Calculated properties

Q: What does DFT (LDA) give for L12 PdCu<sub>3</sub> [Pm-3m, No. 221]?
A: The wavenumber of the lowest-lying optical phonon at the Brillouin zone centre (negative if imaginary) is 155.2 cm^-1.

Q: What does PET-OMat-S (machine-learned potential) give for TaNi<sub>6</sub>Sn [P4/mmm, No. 123] (-2% equibiaxial strain in (110))?
A: The wavenumber of the lowest-lying optical phonon at the Brillouin zone centre (negative if imaginary) is 117.3 cm^-1.

Task: estimate the DFT-HSE06 result for Ti<sub>3</sub>Pt<sub>2</sub>Si [P4/mmm, No. 123] (in the Ti<sub>3</sub>Pt<sub>2</sub>Ga lattice).
Answer: wavenumber of the lowest-lying optical phonon at the Brillouin zone centre (negative if imaginary) 59.11 cm^-1

Q: What does DFT-PBEsol give for chalcopyrite AISe (+0.5% equibiaxial strain in (110))?
A: The wavenumber of the lowest-lying optical phonon at the Brillouin zone centre (negative if imaginary) is 27.23 cm^-1.

Q: What does MACE-MPA-0 (machine-learned potential) give for Nb<sub>2</sub>Al [I4/mmm, No. 139]?
A: The wavenumber of the lowest-lying optical phonon at the Brillouin zone centre (negative if imaginary) is 154.1 cm^-1.

Q: What does BEEF-vdW give for Ga<sub>4</sub>In<sub>2</sub>PSb<sub>5</sub> [P3m1, No. 156]?
A: The wavenumber of the lowest-lying optical phonon at the Brillouin zone centre (negative if imaginary) is 28.95 cm^-1.

Q: What does DFT-PBEsol give for Ba<sub>2</sub>InSn<sub>3</sub> [Cm, No. 8]?
A: The wavenumber of the lowest-lying optical phonon at the Brillouin zone centre (negative if imaginary) is 47.69 cm^-1, the electron-phonon coupling constant λ is 0.963 and the electron mean free path λ (300 K) is 2.598 nm.

Q: What does MACE-MPA-0 (machine-learned potential) give for Mg2InNbO6 [R3] (on the lattice of Mg2LaNbO6)?
A: The wavenumber of the lowest-lying optical phonon at the Brillouin zone centre (negative if imaginary) is 131.1 cm^-1.

Q: What does PET-OMAD-S (machine-learned potential) give for HgAsAlSeTe3 [P1]?
A: The wavenumber of the lowest-lying optical phonon at the Brillouin zone centre (negative if imaginary) is 35.98 cm^-1.

Q: What does DFT-PBEsol give for TaPd [P4/nmm, No. 129] (under biaxial strain of +3% in the (001) plane, other dimensions fixed)?
A: The wavenumber of the lowest-lying optical phonon at the Brillouin zone centre (negative if imaginary) is 119.8 cm^-1.

Q: What does PET-OMat-S (machine-learned potential) give for Y<sub>2</sub>IrCuC [P4/mmm, No. 123]?
A: The wavenumber of the lowest-lying optical phonon at the Brillouin zone centre (negative if imaginary) is 44.85 cm^-1.

Task: estimate the DFT-PBEsol result for dilithium peroxide (LiO) [P4<sub>2</sub>/mnm, No. 136].
Answer: wavenumber of the lowest-lying optical phonon at the Brillouin zone centre (negative if imaginary) 97.42 cm^-1

Q: What does PET-OMat-S (machine-learned potential) give for CuGa2Te4 [P-42m]?
A: The wavenumber of the lowest-lying optical phonon at the Brillouin zone centre (negative if imaginary) is 53.47 cm^-1.

Task: estimate the DFT-PBEsol result for barium zinc oxysulfide (BaZnOS) [P6<sub>3</sub>mc, No. 186].
Answer: wavenumber of the lowest-lying optical phonon at the Brillouin zone centre (negative if imaginary) 50.06 cm^-1, mean clamped-ion dielectric constant 5.148, mean long-wavelength refractive index 2.269 and optical birefringence (extraordinary minus ordinary) -0.243

Task: estimate the DFT-PBEsol result for Rb<sub>2</sub>NaZnF<sub>6</sub> [Fm-3m, No. 225] (in the K<sub>2</sub>NaZnF<sub>6</sub> lattice).
Answer: wavenumber of the lowest-lying optical phonon at the Brillouin zone centre (negative if imaginary) 90.31 cm^-1

Q: What does DFT-r2SCAN give for Ca6TiS8 [Fm-3m]?
A: The wavenumber of the lowest-lying optical phonon at the Brillouin zone centre (negative if imaginary) is 108.0 cm^-1.